{"compound": "Mn5H2F8", "space_group": "P42/mnm", "method": "r2SCAN+U", "remark": "the magnetic order is undecided", "maximum local moment m_max [μB]": 4.25, "saturation magnetisation μ_0M_s [T]": 0.00, "energy of the lowest non-ferromagnetic order relative to the ferromagnetic state [meV per magnetic atom]": -28}
{"compound": "Fe5GeTe2", "space_group": "Cm", "method": "r2SCAN+rVV10", "maximum local moment m_max [μB]": 3.06, "saturation magnetisation μ_0M_s [T]": 0.00, "Fermi-level spin polarization magnitude [%]": 0.0, "energy of the lowest non-ferromagnetic order relative to the ferromagnetic state [meV per magnetic atom]": -14}
{"compound": "manganese(II) tungstate (MnWO4)", "space_group": "P63mc", "expt.": "MnWO4 (P2/c): ordered moment 4.42 μB (for Mn)", "method": "GGA-PBE", "maximum local moment m_max [μB]": 3.83, "saturation magnetisation μ_0M_s [T]": 0.00, "energy of the lowest non-ferromagnetic order relative to the ferromagnetic state [meV per magnetic atom]": -27}
{"compound": "Mn5Ge3N", "space_group": "P63/mcm", "method": "r2SCAN meta-GGA", "maximum local moment m_max [μB]": 3.32, "saturation magnetisation μ_0M_s [T]": 0.35, "Fermi-level spin polarization magnitude [%]": 2, "energy of the lowest non-ferromagnetic order relative to the ferromagnetic state [meV per magnetic atom]": -44.3}